In3GaSe4 [Pm], sheet, 1 layer; PBE+D3 (remark: doubtful); harmonic mean of the directional hole effective masses: 6.784 m0
delta-gallium selenide [P6₃mc, #186], 2D sheet, thickness of 2 layers; r²SCAN+D3(BJ); harmonic mean of the directional hole effective masses: 2.918 m0
CsTl₃Sn₂Cl₁₂ [P4̄m2, #115]; r2SCAN (remark: doubtful); harmonic mean of the directional hole effective masses: 1.768 m0
PdSeO3 [P21/m], sheet, 1 layer; rev-vdW-DF2; harmonic mean of the directional hole effective masses: 2.025 m0
In₂AlGaO₆ [R3, #146]; PBEsol (remark: doubtful); harmonic mean of the directional hole effective masses: 1.911 m0
InAlO₃ [Cm, #8]; LDA (remark: doubtful); harmonic mean of the directional hole effective masses: 3.009 m0
ZrGeSi₂N₄O₂ [P1, #1]; LDA; harmonic mean of the directional hole effective masses: 1.488 m0; enthalpy of mixing ΔH_mix from the Cm end members GeSiN₂O and ZrSiN₂O: 30.15 meV atom⁻¹
Zn₄HfSnO₈ [F4̄3m, #216]; PBE (remark: doubtful); harmonic mean of the directional hole effective masses: 1.772 m0
r-BN [R3m]; non-SCC DFTB+LJ (tight binding); harmonic mean of the directional hole effective masses: 0.960 m0
Ga2TeSe [P63mc], sheet, 2 layers; LDA; harmonic mean of the directional hole effective masses: 0.195 m0
CdZnCl₄ [C2/m, #12]; PBEsol+D3(BJ) (remark: doubtful); harmonic mean of the directional hole effective masses: 1.245 m0
AlBP2 [P-4m2]; PBEsol; harmonic mean of the directional hole effective masses: 0.314 m0
yttrium niobate [P2/c, #13]; PBEsol; harmonic mean of the directional hole effective masses: 1.711 m0; GH: 69.88 GPa; E_Hill: 183.1 GPa; polycrystalline Poisson's ratio ν (Hill average): 0.310; speed of sound (longitudinal, polycrystalline): 6.697 km s⁻¹
MgCdCl₄ [P2/c, #13]; GLLB-SC (remark: doubtful); harmonic mean of the directional hole effective masses: 2.734 m0
Cd₆S₅Se [P1, #1]; MS2; harmonic mean of the directional hole effective masses: 0.398 m0
In₄Te₂SeS [Pm, #6], 2D sheet, 1-layer slab; PBE+D3(BJ) (remark: doubtful); harmonic mean of the directional hole effective masses: 0.262 m0
Sc₄AlN₅ [Immm, #71]; r2SCAN; harmonic mean of the directional hole effective masses: 0.376 m0
Sc2Ge2S5 [P-3m1], sheet, 1 layer; LDA; harmonic mean of the directional hole effective masses: 1.319 m0
W₂Se₃S [Cm, #8], 2D sheet, thickness of 2 layers; rev-vdW-DF2; harmonic mean of the directional hole effective masses: 1.319 m0
Sr₂HfSnO₆ [I4/m, #87]; rSCAN (remark: doubtful); harmonic mean of the directional hole effective masses: 1.964 m0
YLuSi2O7 [C2]; r2SCAN; harmonic mean of the directional hole effective masses: 2.548 m0
SrBaPbF6 [P3m1]; PBE (remark: doubtful); harmonic mean of the directional hole effective masses: 5.148 m0
Cs₃Sn₂PbI₉ [P3̄m1, #164]; BLYP+D3; harmonic mean of the directional hole effective masses: 0.079 m0
Rb₂Au₂I₃Cl₃ [P1, #1]; r2SCAN; harmonic mean of the directional hole effective masses: 0.196 m0; enthalpy of mixing ΔH_mix from the C2/m end members RbAuI₃ and RbAuCl₃: 6.994 meV atom⁻¹